[LAK] KNa3Ba2Sn2O8 in No. 1 (remark: doubtful: it includes the strain energy of another functional's geometry): energy of mixing from K2BaSnO4 and Na2BaSnO4 in the C2/m structure = 14.24 meV/atom